crystal & space group & case & method & remark & formation energy [eV] \\
\hline
Ga$_3$Al$_5$P$_6$As$_2$ & Pm, #6 & neutral Al vacancy (site 2 of 5), 32-atom cell, from the pure elements & mBEEF & doubtful: it includes the strain energy of another functional's geometry & 5.70 \\
BaCuN & P$\bar{1}$, #2 & neutral H in an interstitial position, 36-atom cell, from the pure elements & DFT-r2SCAN & - & 0.21 \\